First-principles data

clean Pt(111), C atom (bonded to 3 H and N; one of 4 alike) of intact adsorbed SiMe2(NMe2)2, coverage 0.94 per nm² by r2SCAN ΔSCF on r2SCAN+rVV10 geometries (remark: not checked against measurements) => C 1s CLS (reference: C bonded to 3 H and N in gaseous BDMADMS, adsorbate-free surface WF added) 0.14 eV, initial-state part of the C 1s shift (relative to C bonded to 3 H and N in gaseous SiMe2(NMe2)2, after adding the adsorbate-free surface's work function) 2.44 eV, final-state (screening) part of the C 1s shift (relative to C bonded to 3 H and N in gaseous SiMe2(NMe2)2, after adding the adsorbate-free surface's work function) -2.30 eV
N at the Σ5 (001) twist grain boundary in fcc Ir, interstitial, 2.71 solute atoms per nm² by PBEsol + Landauer transport (remark: the same calculation in r2SCAN missed its lab check on pure metals' clean boundaries; may not be converged) => Δγ$_{GB}$ (specific resistance change from the clean GB) -0.041 fΩ m², ASR (area-specific resistance) 0.560 fΩ m², ⟨R⟩, average electron reflection probability 53.3 %, Landauer conductance per unit area 0.9517 ×10¹⁵ S/m²
gaseous ScH(NMe2)2, name: bis(dimethylamido)hydridoscandium by binary-encounter-Bethe (BEB) theory on Hartree-Fock orbitals with an ωB97M-V threshold (remark: not checked against measurements) => total electron ionization (EI) cross-section maximum 19.8 Å², electron ionization (EI) cross-section peak energy 74 eV
elementary step SiCl$_2$F$_2$* → SiClF$_2$* + Cl* at the Si/Ti-terminated (0001) surface of Ti$_5$Si$_3$ by harmonic transition-state theory on r2SCAN+rVV10//rev-vdW-DF2 (remark: the same calculation in rev-vdW-DF2 missed its lab check on barriers; run without spin, with rev-vdW-DF2's change with spin added; the program warned about an electronic state; the barrier may be too low, as DFT didn't follow the whole path; it probably has a faster way to split) => log10(k$_1$/s⁻¹), forward step, T = 200 °C 8.9, log10(k$_1$/s⁻¹), forward step, T = 300 °C 9.6, log10(k$_1$/s⁻¹), forward step, T = 400 °C 10.1, base-10 logarithm of the per-site reverse rate constant in s⁻¹ at 300 °C and unit coverages -6.9, base-10 logarithm of the reactive sticking coefficient at 300 °C 0.0
gaseous Sn(SiH3)3, name: tris(silyl)tin by binary-encounter-Bethe (BEB) theory on G0W0 levels//ωB97X-D3(BJ) (remark: not checked against measurements) => ionization rate constant K$_{iz}$ for Maxwellian electrons at T$_e$ = 2 eV 1.1e-15 m³/s, ionization rate constant K$_{iz}$ for Maxwellian electrons at T$_e$ = 3 eV 7.3e-15 m³/s, ionization rate constant K$_{iz}$ for Maxwellian electrons at T$_e$ = 5 eV 3.9e-14 m³/s, ionization rate constant K$_{iz}$ for Maxwellian electrons at T$_e$ = 10 eV 1.7e-13 m³/s
GaAs(110) surface with every top-layer Ga capped by one OH and every top-layer As capped by one H, reaction O-H* + AlMe3 → O-AlMe2* + CH4 (first ligand exchange), 1.35 nm² cell by r2SCAN+rVV10 (remark: this method missed its lab check on barriers) => ΔE‡ (from the adsorbed state) 0.77 eV, E$_{TS}$ relative to separated reactants -0.81 eV, E$_b$,rev referenced to the adsorbed products 2.11 eV
the reaction HCOOH* → HCOO* + H* on Ru(10-15) precovered with 1.2 chd per nm², 1.69 nm² cell, chd: 1,3-cyclohexadiene by harmonic transition-state theory on r2SCAN+rVV10//rev-vdW-DF2 (remark: the same calculation in rev-vdW-DF2 missed its lab check on clean surfaces' barriers; any barrier to entering the layer is left out) => log10(s$_r$) at 300 °C, with s$_r$ the reactive sticking coefficient without blocking by the layer 0.0
a-In–Ga–Zn–O with cation ratio In:Ga:Zn = 1:3:6, Zn atom (bonded to 4 O; 2.81 Å from the defect) at an O vacancy holding one H (charge +1; as H on metal; the missing O was bonded to 1 Ga and 3 Zn; nearest metals Ga at 1.8 Å, Zn at 2.0 Å, Zn at 2.3 Å, Zn at 2.8 Å and Ga at 3.4 Å) by HSE06 on r2SCAN geometries (remark: such values missed their lab check; a learned potential made the glass) => ⁶⁷Zn NQCC (C_Q) 30.1 MHz
α-cristobalite SiO2(101) with 4.9 single silanols per nm², band of the torsion of OH bonded to Si (one mode per cell) at the reacting site before the step O-Hf(OMe)3* → O-HfH(OMe)2* + H2C=O (earlier: Hf(OMe)4 monomer binds at O-H and loses OMe as MeOH), 1.6 nm² cell by rev-vdW-DF2 (remark: not checked against measurements) => infrared band strength per cell for out-of-plane polarisation 6.7 km/mol
a-In–Ga–Zn–O with cation ratio In:Ga:Zn = 2:3:1, O atom (neighbours Ga at 1.94 Å (which has 6 O), Ga at 1.97 Å (5 O), In at 2.06 Å (5 O); 2.81 Å from the defect) at an O vacancy (charge 0; the missing O was bonded to 2 In and 1 Ga; nearest metals In at 2.2 Å, In at 2.3 Å, Ga at 2.9 Å, In at 3.0 Å and Zn at 3.4 Å), 1 eV broadening, energy scale calibrated to ZnO's measured peak by LAK with a full core hole on r2SCAN geometries (remark: not checked against measurements; a learned potential made the glass; it may ionize in a larger cell) => maximum cross-section σ$_{max}$ of the 1st of 3 O K-edge absorption peaks 0.45 Mb, O K-edge absorption cross section at the 2nd of 3 peaks 0.93 Mb, σ$_{peak}$ (O K-edge XAS, peak 3 of 3) 0.84 Mb
HfO$_2$/Si(001), Hf atom (bonded to 5 O at 1.96 to 2.17 Å and 1 Si at 3.08 Å; 1.9 Å from the defect's centre; 2.1 Å into the amorphous HfO2 from the interface) at an O vacancy (charge 0; 1.0 Å into the amorphous HfO2 from the interface) in a stack by HSE06 ΔSCF (remark: atoms' shifts narrowly missed their lab check; one small model of the interface; the frozen core made Hf's shifts 21% too large in test molecules) => ΔBE(Hf 4f) vs. the interior mean of defect-free amorphous HfO$_2$ -0.04 eV
amorphous In-Ga oxide (In:Ga = 2:1), O atom (bonded to 2 In and 2 Ga; 3.30 Å from the defect) at interstitial H (charge +1; as a hydroxyl; nearest metals In at 2.3 Å, Ga at 2.4 Å, Ga at 2.7 Å, In at 3.0 Å and In at 3.2 Å) by HSE06 on r2SCAN geometries (remark: such values missed their lab check; a learned potential made the glass; the sign means little, as η is near 1) => ¹⁷O quadrupolar coupling constant C_Q -2.17 MHz
fluorinated α-Al$_2$O$_3$ (0001) surface with an F coverage of 10.2 nm⁻², ligand transfer F* + Si(CH3)3(NMe2) → NMe2* + SiF(CH3)3, which hands NMe2 to a top Al atom (originally bonded to 2 O and 2 F), 1.37 nm² cell by r2SCAN+rVV10 (remark: this method missed its lab check on barriers; the starting site has a lower form) => barrier height measured from the adsorbed state 1.24 eV, transition state energy with respect to the separated reactants -0.42 eV, reverse barrier height referenced to the adsorbed products 0.22 eV, effective activation energy E$_a$,eff (largest uphill climb from any state to a later one, desorption included) 1.37 eV
ZrO$_2$ in the polar orthorhombic phase (space group Pca2_1, No. 29) with uncompensated V_O on 1.56% of O sites, clamped to the polar phase's (111) plane at -2% biaxial strain, in its own lowest orientation, Zr32O63 cell by HSE06 on r2SCAN+rVV10 geometries (remark: not checked against measurements) => relative energy (polar Pca2_1 film = 0) -0.5 meV per formula unit
IrSi (space group Pnma), mode I cleavage on (010), MnP-type structure, axes b < a < c, cut between atomic planes 1.63 Å apart, with Ir and Si outermost on both sides by DFT-r2SCAN (remark: r2SCAN probably overstates the clean faces' magnetism) => normal traction T$_n$ at rigid opening δ = 1.05 Å 26.4 GPa, normal traction T$_n$ at rigid opening δ = 1.4 Å 19.6 GPa, normal traction T$_n$ at rigid opening δ = 1.9 Å 10.2 GPa, normal traction T$_n$ at rigid opening δ = 2.6 Å 2.86 GPa, normal traction T$_n$ at rigid opening δ = 3.6 Å 0.58 GPa
cubic Y$_2$O$_3$, nickel substitutional on yttrium, on the Y site with 6 O neighbours at a mean 2.28 Å, net spin 2 μB at charge -1 and 1 μB at charge -2, in a metastable form at charge -1 by r2SCAN + one-dimensional multiphonon theory with HSE06 coupling (remark: one vibration describes it poorly; such values missed their lab check badly, and real capture can be far faster) => electron capture cross section by direct multiphonon emission at 300 K for the defect in charge state -1 2.1e-18 cm²
β-Si$_3$N$_4$, titanium substitutional on silicon paired with a boron substitutional on silicon, in its lowest form at each charge by DFT-HSE06 (remark: not checked against measurements) => ΔE$_{form}$ at ε$_{vol}$ = -1.5% (hydrostatic), q = -1, E$_F$ at VBM -15 meV, ΔE$_{form}$ at ε$_{vol}$ = +1.5% (hydrostatic), q = -1, E$_F$ at VBM 8 meV, ΔE$_{form}$ (-2% biaxial strain, (001) plane, q = -1, E$_F$ at VBM) -171 meV, ΔE$_{form}$ (+2% biaxial strain, (001) plane, q = -1, E$_F$ at VBM) 55 meV, formation enthalpy change of the defect in charge state -1 with uniaxial loading along [100] to -1% strain, preferred orientation, Fermi energy at the valence-band edge -47 meV, formation enthalpy change of the defect in charge state -1 with uniaxial loading along [100] to +1% strain, preferred orientation, Fermi energy at the valence-band edge -34 meV
the aqueous equilibrium [B(C4H4O6)(OH)] + H2O ⇌ [B(C4H4O6)(OH)2]⁻ + H⁺, ligand, in any protonation state: L-tartrate by ωB97M-V/SMD//B3LYP-D4 with 12 explicit outer waters plus a DLPNO-CCSD(T) correction found without them (remark: the same calculation in ωB97M-V/SMD missed its lab check; the method's mean absolute error on like measurements is 1.9 log units) => acid dissociation constant (pKa) at 25 °C -0.9
Sr-substituted polar orthorhombic HfO$_2$ with Sr on 3.12% of cation sites, having compensating vacancies on 1.56% and uncompensated vacancies on 3.12% of its O sites, stress-free, one quasi-random Hf31SrO61 cell by DFT-r2SCAN (remark: not checked against measurements) => lattice parameter a 5.257 Å, lattice constant b 5.030 Å, cell parameter c 5.068 Å
gaseous Hf(NMe2)2(NEtMe), name: bis(dimethylamido)(ethylmethylamido)hafnium by G0W0@ωB97X-D3(BJ)//ωB97X-D3(BJ) (remark: not checked against measurements) => E$_B$ of occupied level 1 (numbered from the HOMO, degenerate levels grouped) 5.5 eV, E$_B$ of occupied level 2 (numbered from the HOMO, degenerate levels grouped) 8.1 eV, E$_B$ of occupied level 3 (numbered from the HOMO, degenerate levels grouped) 8.4 eV, E$_B$ of occupied level 4 (numbered from the HOMO, degenerate levels grouped) 10.9 eV, E$_B$ of occupied level 5 (numbered from the HOMO, degenerate levels grouped) 11.2 eV, E$_B$ of occupied level 6 (numbered from the HOMO, degenerate levels grouped) 12.4 eV
zinc-blende Si$_{0.5}$Ge$_{0.5}$, gold substitutional on silicon, an ordered alloy, charge 0, spin 1/2, about Cs symmetry by DFT-HSE06 (remark: not the lowest state that a search found; the ground state is unsure; sensitive to the k-mesh) => integrated spin density summed over all Au sites 0.17 electrons, integrated spin density summed over all Ge sites 0.57 electrons, integrated spin density summed over all Si sites 0.27 electrons
Ni$_2$Al$_3$ (space group P$\bar{3}$m1), palladium substitutional on aluminum, the lowest of the inequivalent sites by optB86b-vdW on r2SCAN geometries (remark: not checked against measurements) => defect formation energy of dissolved Pd, chemical potentials fixed by bulk Pd and bulk Al 0.84 eV
α-quartz GeO2 (space group P3121), Al on Ge's site next to F on O's site, charge -1, spin 1/2, about C1 symmetry, nucleus: O with 2 Ge at 1.73 to 1.76 Å, 3.29 Å from the atom with the most spin by DD-PBE0 on HSE06 geometries (remark: this charge is never the stable one) => ¹⁷O Fermi contact term -11.8 MHz, anisotropic ¹⁷O hyperfine coupling constant b (A∥ = a + 2b) -0.88 MHz, quadrupolar coupling constant χ of oxygen-17 -7.60 MHz, Voronoi atomic spin population ρ 0.014 electrons
wurtzite GaN (space group P63mc), Mg on Ga's site next to Si on Ga's site, charge 0, C1 symmetry, local vibrational mode: the 3rd highest of 9, mainly a stretch of N-Si by PBEsol at r2SCAN's lattice (remark: may lie within the host's longitudinal optical band) => harmonic frequency ω 746 cm^-1
porous organosilicate glass (SiCOH) with two methyl groups to three Si (modelled as Si27C18O45H54), reaction Si-CH3 + H2S → Si-SH + CH4 of one molecule with one Si-CH3 bond, at one 1.84 Å bond picked as typical, with the attacked Si bonded to O at 1.62, O at 1.62, O at 1.64 and C at 1.84 Å, and the leaving C to H at 1.09, H at 1.09, H at 1.10 and Si at 1.84 Å at angles of 111°, 111° and 111° to the bond by r2SCAN+rVV10 (remark: barely checked against measurements; the glass is a bond-switching model; probably about 0.2 eV too low, to judge by coupled cluster on molecules) => relative TS energy ΔE$_{TS}$ (w.r.t. the gas-phase reactant and guest-free glass) 2.21 eV, reaction barrier measured from the molecule's most stable state beside the bond 2.54 eV
magnesium- and silicon-codoped wurtzite GaN, with 16.7% and 16.7% of cation sites occupied, respectively, (0001) film at -2% biaxial strain, one quasi-random Ga32Mg8Si8N48 cell, uniform polarization reversal through the layered hexagonal structure by DFT-PBEsol (remark: not checked against measurements) => activation barrier for ferroelectric switching 591.4 meV per formula unit, energy of the polarization-reversed state with respect to the starting state, for a fixed dopant arrangement 2.3 meV per formula unit, spontaneous polarization P$_s$ (half the switched charge along c) 142.6 μC cm⁻²
a-In–Ga–Zn–O with cation ratio In:Ga:Zn = 2:1:3, In atom (bonded to 6 O at 2.14 to 2.26 Å), defect-free, quenched sample 3 by r2SCAN with semicore states (remark: such values missed their lab check, which had only other elements; a learned potential made the glass) => ¹¹⁵In NQCC (C_Q) 168 MHz
missing oxygen atom in an amorphous InGaZnO$_4$ network quenched at 3 K/ps, mean over 3 sites with 2 In + 1 Ga around the O site by DFT-HSE06 (remark: a learned potential made the glass; not checked against measurements; the RPA puts such levels lower in energy; leaves out sites that trap nothing; some of its traps are shallow in r2SCAN, and may ionise in a larger cell) => transition level ε(2+/0) measured down from the CBM -0.12 eV, energy separation E$_C$ − E$_T$ for the +2/0 transition, each charge state having made any downhill hop -0.12 eV
clean W(100), one impact of a neutral 25 eV He atom, incident along the normal, on a line that passes 0.55 Å from W at the top and 1.49 Å from W 1.5 Å below the top, slab at 0 K, depths below the host's highest atom, negative above it by r2SCAN molecular dynamics (remark: one trajectory, not a mean) => projectile depth at 0.4 fs -3.47 Å, projectile depth at 2.2 fs -2.82 Å, projectile depth at 4.1 fs -2.17 Å, projectile depth at 6 fs -1.52 Å, projectile depth at 8.5 fs -0.83 Å, projectile depth at 11.1 fs -0.86 Å
O vacancy near the interface of the (001) face of monoclinic ZrO$_2$ on amorphous SiO$_2$, 4.6 Å into the amorphous SiO2 from interface 2, at a site bonded to 2 Si by DFT-HSE06 (remark: one site in one model) => total spin magnetisation in charge state 0 0.00 Bohr magnetons, minimum Si–Si distance across the vacancy (q = 0) 2.45 Å
free-standing ZrO$_2$ slab (parent phase: monoclinic P21/c, orientation: ($\bar{1}$11), cation layers: 6), with 2 H2O taken up on each face, doped with 1 Ge for Zr per 44 Å² cell, dopants in the middle layers by r2SCAN+rVV10 (remark: not checked against measurements; sensitive to the arrangement of H; the k-mesh can miss a band edge) => average ionization potential of the two surfaces 6.54 eV, electron affinity E$_{vac}$ − E$_C$ (avg. of both sides) 2.50 eV, computed E$_{gap}$ (counting any surface states) 4.0 eV
V$_2$N (space group P$\bar{3}$1m), Ti in solid solution, rich limits set by the pure elements or spontaneous vacancies, ignoring other compounds by RPBE on r2SCAN geometries (remark: the same calculation in r2SCAN missed its lab check; this route is in doubt) => activation energy for V-vacancy-mediated diffusion at equilibrium under V-rich conditions, referenced to the most stable site 4.93 eV, activation energy for V-vacancy-mediated diffusion at equilibrium under N-rich conditions, referenced to the most stable site 3.66 eV